Calculated properties

When Hf5Ta3N12 [R-3] is calculated with r²SCAN, the bulk modulus is 254 GPa.